Calculated properties

gaseous GaMe2, name: dimethylgallium by ωB97M-V//ωB97X-D3(BJ) -> RMS radius of the excess-electron orbital in the relaxed anion 2.2 angstrom
gaseous Mo(EtCp)(NO), name: (ethylcyclopentadienyl)(nitrosyl)molybdenum by ωB97M-V//ωB97X-D3(BJ) -> RMS radius of the excess-electron orbital in the relaxed anion 2.1 angstrom
gaseous Ir(NMe2)3, name: tris(dimethylamido)iridium by ωB97M-V//ωB97X-D3(BJ) -> RMS radius of the excess-electron orbital in the relaxed anion 1.9 angstrom
gaseous Mo(CO)4(SMe2), name: tetracarbonyl(dimethyl sulfide)molybdenum by ωB97M-V//ωB97X-D3(BJ) -> RMS radius of the excess-electron orbital in the relaxed anion 2.2 angstrom
gaseous InMe2(NiPr2), name: (diisopropylamido)dimethylindium by ωB97M-V//ωB97X-D3(BJ) -> RMS radius of the excess-electron orbital in the relaxed anion 2.4 angstrom
gaseous Ru(CO)2(CNMe), name: dicarbonyl(methyl isocyanide)ruthenium by ωB97M-V//ωB97X-D3(BJ) -> RMS radius of the excess-electron orbital in the relaxed anion 2.0 angstrom
gaseous AlMe(vinyl), name: methyl(vinyl)aluminium by ωB97M-V//ωB97X-D3(BJ) -> RMS radius of the excess-electron orbital in the relaxed anion 2.2 angstrom
gaseous AlMe2I, name: iododimethylaluminium by ωB97M-V//ωB97X-D3(BJ) -> RMS radius of the excess-electron orbital in the relaxed anion 2.3 angstrom